## O-site vacancy in amorphous quaternary In–Ga–Zn–O, In:Ga:Zn = 4:2:3, number of atoms: 168, sample index: 4
DD-PBE0 + transition-state theory with r²SCAN prefactors results
remark: a learned potential made the glass; not checked against measurements
log10 of the defect's diffusivity in cm²/s (at 100 °C, Fermi level at the conduction band minimum, with trapping at charge 0): -18.9
log10 of the defect's diffusivity in cm²/s (at 200 °C, Fermi level at the conduction band minimum, with trapping at charge 0): -15.3
log10 of the defect's diffusivity in cm²/s (at 300 °C, Fermi level at the conduction band minimum, with trapping at charge 0): -13.0
log10 of the defect's diffusivity in cm²/s (at 400 °C, Fermi level at the conduction band minimum, with trapping at charge 0): -11.3